Simulation summary

At the RPBE + dilute-defect thermodynamics level, CuAl2 in I4/mcm (0.2 at.% excess Al) (remark: the same calculation in r2SCAN missed its lab check on diffusion in compounds; a lower path may exist) shows a total effective activation energy Q for diffusion perpendicular to the c axis by the Cu antisite/vacancy defect pair at 300 °C, sum of formation and migration terms of 3.04 eV and a Q$_{eff}$ for basal-plane diffusion via divacancies at 300 °C, E$_{f}$ + E$_{m}$ of 2.34 eV.